First-principles data

At the HSE level, a neutral Se vacancy in a sheet of SnHf2Se6 (36-site supercell) shows a height between the outermost atoms of 3.474 Å, a mean outward shift of the defect site's first shell of neighbours of 0.258 Å and a largest shift of a host atom of 0.549 Å. According to r²SCAN, a neutral Zr vacancy (site 2 of 2) in In5TiZr4 [P4/mmm] (40-site supercell) has a mean outward shift of the defect site's first shell of neighbours of -0.046 Å and a largest shift of a host atom of 0.092 Å. At the MACE-MPA-0 (machine-learned potential) level, Ca3Ba3As4P2 [R32] shows a formation energy of -1.04 eV/atom. According to r²SCAN-L, InGeO3 [P-31m] has a calculated band gap of 1.63 eV.